{"compound": "monoclinic Sr₂BiAsO₂Te₃", "space_group": "Cm, monoclinic", "method": "DFT (r2SCAN)", "average electron effective mass [m_e]": 0.34}
{"compound": "rhombohedral Sr₃Bi₂O₈", "space_group": "R3̄m, rhombohedral", "method": "hybrid DFT (HSE06)", "enthalpy of formation [eV per atom]": -1.74}
{"compound": "cubic MoCo₂Al", "space_group": "Fm3̄m, cubic", "method": "SevenNet-l3i5 (machine-learned potential)", "remark": "without LO-TO splitting", "highest-frequency Γ mode without LO–TO splitting [cm^-1]": 185}
{"compound": "monoclinic C₁₆H₁₀ZnN₄S₄", "space_group": "C2, monoclinic", "method": "rVV10", "hole effective mass (harmonic mean over directions) [m_e]": 4.196}
{"compound": "SiSn", "space_group": "P4122", "method": "hybrid DFT (HSE06)", "computed electronic band gap [eV]": 0.52}
{"compound": "Mg2CdS2Te", "space_group": "Cmc21", "system": "+4.5% biaxial strain in the (001) plane", "method": "GLLB-SC", "average electron effective mass [m_e]": 0.26}
{"compound": "orthorhombic TiTa₂NiSi₄", "space_group": "Pmm2, orthorhombic", "system": "at 6 GPa", "method": "DFT (r2SCAN)", "remark": "doubtful: it relaxed to a cell whose proportions differ from the given one's by over 8%", "mean density of states in a window of roughly ±0.2 eV centred on E_F [states/eV per atom]": 0.428}
{"compound": "hexagonal BaRh₃Zn₂", "space_group": "P6/mmm, hexagonal", "method": "PET-OMat-S (machine-learned potential)", "enthalpy of formation [eV per atom]": -0.29}